We ran hybrid DFT (HSE06) on Fr2Mn2BrCl5 (Amm2) (remark: not the ground state) and found that its largest on-site spin moment is 4.611 μB.

We ran DFT (r2SCAN) on Sn2CuIn (P4/mmm) (on the lattice of Ag2CuIn) and found that its product of resistivity and electron mean free path along the c direction is 6.609 10⁻¹⁶ Ω m².

When wurtzite MgTe (-3% uniaxial strain along [11-20]) is calculated with DFT (LDA) (remark: without LO-TO splitting), the highest-frequency Γ mode without LO–TO splitting is 274 1/cm.

When Rh2CuGa (Fm-3m) is calculated with PET-OMAD-S (machine-learned potential), the bulk elastic modulus is 199 GPa.